{"formula": "Cs2HgPbS4", "sg": "C2", "xc": "TPSSh", "calculated energy band gap [eV]": 2.0}
{"formula": "Nb2Ru", "sg": "P-3m1", "xc": "PBEsol", "remark": "without LO-TO splitting", "highest Γ-point phonon frequency [cm-1]": 249}